DFT results

DFT-r2SCAN run on GaCa in Cmcm, No. 63 finished: stiffness matrix element C44 = 42.5 GPa, stiffness matrix element C55 = 44.1 GPa, stiffness matrix element C66 = 24.8 GPa
DFT-r2SCAN run on ZnPd3Ba2Ge4 in P-4m2, No. 115 finished: stiffness matrix element C11 = 129 GPa, stiffness matrix element C12 = 46.0 GPa, stiffness matrix element C13 = 62.2 GPa, stiffness matrix element C33 = 106 GPa, stiffness matrix element C44 = 40.5 GPa, stiffness matrix element C66 = 19.7 GPa
DFT-r2SCAN run on WCaON2 in P1, No. 1 finished: stiffness matrix element C11 = 326 GPa, stiffness matrix element C12 = 123 GPa, stiffness matrix element C13 = 89.4 GPa, stiffness matrix element C22 = 296 GPa, stiffness matrix element C23 = 77.3 GPa, stiffness matrix element C33 = 260 GPa
r2SCAN+rVV10 run on C16H24Cl4CuN2 in C2, No. 5 finished: stiffness matrix element C46 = 1.8 GPa